r2SCAN ΔSCF on r2SCAN+rVV10 geometries gives a surface Al atom (bonded to 3 O, and to N of the adsorbate; 0.3 Å above the adsorbate-free surface's top heavy atom; one of 3 alike) beside intact adsorbed Zr(NEtMe)4 on clean (0001)-oriented α-Al2O3 surface (at a coverage of 0.73/nm²) (remark: its lab check passed, but had no case like this) a ΔBE(Al 2p3/2) vs. the substrate peak of -0.70 eV, an Al 2p3/2 CLS in the initial-state approximation, relative to the substrate peak of -0.80 eV and a final-state term of ΔE_B(Al 2p3/2) relative to the substrate peak of 0.10 eV.